DFT results

Task: estimate the GGA-PBEsol result for Na2AlGaF8 (Amm2, orthorhombic) (remark: doubtful: the cell and its end members may not have kept one structure).
Answer: enthalpy of mixing ΔH_mix from the Cmcm end members NaAlF4 and NaGaF4 4.596 meV per atom